Simulation summary

formula & symmetry & case & method & remark & result & experiment \\
\hline
CrMo$_3$O$_{12}$ & Pm, no. 6 & under uniaxial strain of +0.5% in the [010] direction & rVV10 & doubtful: the k-points may have missed a band edge, or a crossing of bands & mean electron effective mass 1.65 electron masses & - \\
silver & R$\bar{3}$m, no. 166 & under uniaxial strain of -3% in the [1$\bar{1}$00] direction & PET-OMAD-S (machine-learned potential) & - & energy relative to the unstrained cell 6.166 meV/atom; uniaxial stress, positive in tension -3.607 GPa & - \\
Ba$_2$LaSbO$_6$ & R$\bar{3}$, no. 148 & (0001)-plane biaxial strain: -2% & PET-OMat-S (machine-learned potential) & - & volume 16.3 Å³ per atom & - \\
ZrPtS$_4$ & P2/m, no. 10 & - & PBE+D3(BJ) & - & shortest distance from S to its first shell of neighbours 2.420 Å; longest distance from S to its first shell of neighbours 2.555 Å & - \\
MgCuO2 & Pmn21 & - & DFT-PBE & - & calculated band gap 0.00 eV & - \\
ZrSiC2 & P3m1 & - & PET-OMat-S+D3(BJ) (machine-learned potential) & - & formation energy -0.04 eV per atom & - \\
ordered SnSe$_{0.5}$Te$_{0.5}$ & P4/mmm, no. 123 & - & DFT-PBEsol & - & formation energy -0.33 eV per atom & - \\
ordered Si$_{0.5}$Sn$_{0.5}$ & Pmma, no. 51 & (100)-plane biaxial strain: -1.2% & GFN1-xTB (tight binding) & - & volume 26.5 Å³ per atom & - \\
YScTa$_2$O$_8$ & P2, no. 3 & +1.5% biaxial (001) strain at constant perpendicular cell length & DFT (LDA) & - & energy relative to the unstrained cell 4.468 meV/atom; mean in-plane stress, positive in tension 4.007 GPa & - \\
In4NSb3 & P-4m2 & - & DFT-PBEsol & - & volume 28.7 Å³ per atom & - \\
hedenbergite (CaFeSi$_2$O$_6$) & - & - & DFT-r2SCAN & - & largest spin moment on one atom 3.670 μB & - \\
Ga$_3$SbAs$_2$ & P3m1, no. 156 & - & DFT-PBE & - & volume 25.9 Å³ per atom & - \\
Zr$_4$Pt$_3$NiGe$_4$ & R3m, no. 160 & - & MACE-MPA-0 (machine-learned potential) & without LO-TO splitting & highest zone-center phonon frequency 240 cm⁻¹ & - \\
rock-salt rubidium iodide & - & - & DFT-r2SCAN & - & static dielectric constant 4.8 & static permittivity = 5 (NaCl structure, 350 K) \\
YSc2InN4 & R3m & - & DFT-r2SCAN & - & static dielectric constant 45.7 & - \\
Au2AlSn & P-6m2 & -2.25% uniaxial strain along [0001] & revPBE & - & lowest optical phonon at the zone centre (negative if imaginary) 45.84 cm⁻¹ & - \\